We ran PBEsol on BaSrTi₂O₆ (I4mm) (remark: doubtful) and found that its maximum first-shell bond length around oxygen is 2.094 angstrom.
We ran PBE on Ga₄SnO₈ (C2/m) ((100)-plane biaxial strain: +4.5%) and found that its maximum first-shell bond length around oxygen is 2.180 angstrom and its strain perpendicular to the (100) plane is -5.203 %.
We ran PBEsol on orthorhombic perovskite SrZrO₃ (Pnma) ((001)-plane biaxial strain: +0.75%) and found that its maximum first-shell bond length around oxygen is 2.104 angstrom and its strain perpendicular to the (001) plane is -0.620 %.
We ran PBE on HfTiO₄ (Pc) (uniaxially strained by -1% along [100]) and found that its maximum first-shell bond length around oxygen is 2.180 angstrom and its average lateral strain is 0.310 %.
We ran r2SCAN on Na3LiNb4O12 (C2) (+1.5% biaxial strain in the (001) plane) and found that its maximum first-shell bond length around oxygen is 2.287 angstrom and its strain perpendicular to the (001) plane is -0.448 %.
We ran r2SCAN on Ba₃ZrTi₂O₉ (Pmm2) and found that its maximum first-shell bond length around oxygen is 2.139 angstrom.
We ran LDA on SrCaZr₂O₆ (Imm2) (at p = 20 GPa) and found that its maximum first-shell bond length around oxygen is 2.210 angstrom and its volume strain εV is -9.127 %.
When CuO (Cmce) is calculated with r2SCAN+rVV10, the maximum first-shell bond length around oxygen is 1.965 angstrom.
We ran LDA on TiVO₄ (P2₁/c) ((001)-plane biaxial strain: +1.5%) and found that its maximum first-shell bond length around oxygen is 1.969 angstrom and its strain perpendicular to the (001) plane is -1.180 %.
When Y₂GeSiO₇ (Cm) ((001)-plane biaxial strain: +1%) is calculated with PBEsol, the maximum first-shell bond length around oxygen is 1.758 angstrom and the strain perpendicular to the (001) plane is -1.186 %.
When NbTi₃O₈ (P2/m) ((010)-plane biaxial strain: -1%) is calculated with r2SCAN, the maximum first-shell bond length around oxygen is 2.024 angstrom and the strain perpendicular to the (010) plane is 0.759 %.
When RuIrO₄ (P2₁/c) ((001)-plane biaxial strain: -1.5%) is calculated with r2SCAN, the maximum first-shell bond length around oxygen is 2.002 angstrom and the strain perpendicular to the (001) plane is 1.388 %.
We ran PBEsol on Li₂Mn₂CoO₈ (C2/m) ((001)-plane biaxial strain: +1%) (remark: doubtful) and found that its maximum first-shell bond length around oxygen is 1.970 angstrom and its strain perpendicular to the (001) plane is -1.028 %.
We ran PBEsol on Li₂MnSiO₄ (Fmm2) and found that its maximum first-shell bond length around oxygen is 1.651 angstrom.
We ran PBE on δ-HAlO₂ (Pmn2₁) (at p = 5 GPa) and found that its maximum first-shell bond length around oxygen is 1.450 angstrom and its volume strain εV is -2.974 %.
When Na2PtO3 (Fddd) (-2% biaxial strain in the (001) plane) is calculated with PBE, the maximum first-shell bond length around oxygen is 2.397 angstrom and the strain perpendicular to the (001) plane is 1.271 %.
We ran PBEsol on HInO₂ (Pmn2₁) (uniaxially strained by +3% along [001]) and found that its maximum first-shell bond length around oxygen is 1.432 angstrom and its average lateral strain is -0.825 %.
When LaHfNO₂ (Pmma) (at p = 12 GPa) is calculated with r2SCAN, the maximum first-shell bond length around oxygen is 2.097 angstrom and the volume strain εV is -5.504 %.
When LaLuY2O6 (Pm) (-3% uniaxial strain along [010]) is calculated with r2SCAN, the maximum first-shell bond length around oxygen is 3.078 angstrom and the average lateral strain is 1.484 %.
We ran PBEsol on TaWO₅ (Amm2) ((100)-plane biaxial strain: +3%) and found that its maximum first-shell bond length around oxygen is 2.183 angstrom and its strain perpendicular to the (100) plane is -0.310 %.
When MgZn₅O₆ (Cm) ((001)-plane biaxial strain: +1.6%) is calculated with PBE, the maximum first-shell bond length around oxygen is 2.028 angstrom and the strain perpendicular to the (001) plane is -1.788 %.
When SiO₂ (C2) ((001)-plane biaxial strain: +2%) is calculated with PBE, the maximum first-shell bond length around oxygen is 1.657 angstrom and the strain perpendicular to the (001) plane is -1.564 %.
We ran PBEsol on high-temperature V₃O₅ ((001)-plane biaxial strain: -1%) and found that its maximum first-shell bond length around oxygen is 2.095 angstrom and its strain perpendicular to the (001) plane is 0.934 %.
When MgCdGa₂Al₂O₈ (Imm2) (uniaxially strained by +2% along [100]) is calculated with r2SCAN, the maximum first-shell bond length around oxygen is 2.102 angstrom and the average lateral strain is -0.589 %.
When Sn₃SiO₈ (Cmmm) ((100)-plane biaxial strain: +2%) is calculated with PBE, the maximum first-shell bond length around oxygen is 2.073 angstrom and the strain perpendicular to the (100) plane is -0.821 %.
When In8GeSiO16 (P-1) (at 2 GPa) is calculated with PBEsol, the maximum first-shell bond length around oxygen is 2.296 angstrom and the volume strain εV is -2.738 %.
When VNbO₄ (Pmmm) ((001)-plane biaxial strain: +1%) is calculated with PBE, the maximum first-shell bond length around oxygen is 2.045 angstrom and the strain perpendicular to the (001) plane is -0.483 %.
We ran PBE on Th2S3-type Ti2O3 (Pnma) (+1% biaxial strain in the (001) plane) and found that its maximum first-shell bond length around oxygen is 2.202 angstrom and its strain perpendicular to the (001) plane is -0.747 %.
When Ta2O5 (Pmmn) (-0.75% biaxial strain in the (100) plane) is calculated with PBE, the maximum first-shell bond length around oxygen is 2.207 angstrom and the strain perpendicular to the (100) plane is 0.599 %.
When W₃MoO₁₂ (Amm2) is calculated with PBEsol, the maximum first-shell bond length around oxygen is 1.901 angstrom.
When MgZnSiO₄ (C2/m) (uniaxially strained by -2% along [010]) is calculated with r2SCAN, the maximum first-shell bond length around oxygen is 1.660 angstrom and the average lateral strain is 0.765 %.
When KNO₃-IV ((001)-plane biaxial strain: +2%) is calculated with LDA, the maximum first-shell bond length around oxygen is 1.254 angstrom and the strain perpendicular to the (001) plane is -2.017 %.